{"formula": "SiH(CH3)3 on Ir(111) with 7.8 preadsorbed Cl atoms per nm²", "case": "lateral cell area: 1.03 nm²", "xc": "RPBE//rev-vdW-DF2", "remark": "the same calculation in rev-vdW-DF2 missed its lab check on clean surfaces; the search may have missed a lower arrangement of the layer", "surface binding energy of the adsorbate, Eb (negative if bound) [eV]": 0.18}
{"formula": "an extra C atom in amorphous Mo2C", "case": "in one cell, at the most stable site, with nearby atoms Mo 2.12, Mo 2.13, Mo 2.17, Mo 2.19, Mo 2.26, Mo 2.34 Å away, without zero-point energy", "xc": "PBEsol on rescaled r2SCAN geometries", "remark": "not checked against measurements; a most stable site has a host atom moved to another place, and a lower one may have been missed; a learned potential made the glass", "solution energy at the most stable site per atom, relative to diamond [eV]": -0.45}
{"formula": "OH-terminated 4H-SiC(0001) (one OH per surface Si atom)", "case": "band of the antisymmetric Mo-O stretch of O bonded to Mo (mixed with the Si-O stretch of O bonded to Mo and Si; one mode per cell) at the reacting site after the step O-H* + MoO2Cl2 → O-MoO2Cl* + HCl, A_cell = 1.0 nm²", "xc": "r2SCAN+rVV10", "remark": "an idealized termination; the product may have lower forms", "avg. bond length (stretching bonds) [Å]": 1.684, "interatomic force constant along the bond axis, from the Cartesian Hessian [eV/Å²]": 48.5, "relative weight of the specified vibration in the band [%]": 47}
{"formula": "palladium silicide", "sg": "P-62m, hexagonal", "case": "chlorine trapped by the silicon vacancy, most stable of the nonequivalent Si vacancy sites, Cl neighboring 9 Pd", "xc": "r2SCAN meta-GGA", "shortest chlorine-palladium distance [Å]": 2.47, "Cl–vacancy distance (vacancy on the nearest ideal Si site) [Å]": 0.00}
{"formula": "reaction Ru(dmbd)(CO)3* → Ru(dmbd)(CO)2* + CO* on Al-terminated RuAl(100) precovered with 1.9 CH3CH(CH2)CH3 per nm²", "case": "1.61 nm² cell, dmbd: 2,3-dimethylbutadiene", "xc": "rev-vdW-DF2", "remark": "this method missed its lab check on clean surfaces' barriers; the saddle has no imaginary mode on a rigid slab; any barrier to entering the layer is left out", "apparent activation barrier, referenced to the gas-phase reactant [eV]": -0.89}
{"formula": "hydroxylated α-cristobalite SiO2(101) (single silanols, 4.9 OH/nm²)", "case": "band of the umbrella of CH3 bonded to C (mixed with the wag of CH2 bonded to C and N; 8 modes per cell) at the reacting site after the step O-H* + Hf(NEt2)4 → O-Hf(NEt2)3* + HNEt2, A_cell = 1.6 nm²", "xc": "DFT (PBEsol)", "remark": "not checked against measurements; the product may have lower forms", "IR intensity per cell with the field normal to the surface [km/mol]": 22}
{"formula": "monoclinic hafnium oxide", "case": "Sn_Hf-La_Hf complex, charge 0, spin 1/2, about C1 symmetry, nucleus: O with 1 O at 2.14 Å and 3 Hf at 2.16 to 2.18 Å, with the most spin", "xc": "HSE06 hybrid DFT", "smallest-magnitude principal value of the ¹⁷O hyperfine tensor [MHz]": 29.0, "intermediate-magnitude principal value of the ¹⁷O hyperfine tensor [MHz]": 29.7, "principal component of A(¹⁷O) with the largest absolute value [MHz]": -254, "core contribution to the ¹⁷O Fermi contact term [MHz]": 80.9}
{"formula": "Si2CN4", "sg": "Aea2", "case": "Sr on Si's site", "xc": "HSE06 hybrid DFT", "remark": "this charge state isn't settled", "nearest-neighbour distance dNN of Sr (neighbour: N), charge -1 [Å]": 2.38, "magnitude of the Sr displacement from its lattice site for defect charge -1 [Å]": 1.32, "nearest-neighbour distance dNN of Sr (neighbour: N), charge -2 [Å]": 2.38, "magnitude of the Sr displacement from its lattice site for defect charge -2 [Å]": 1.15}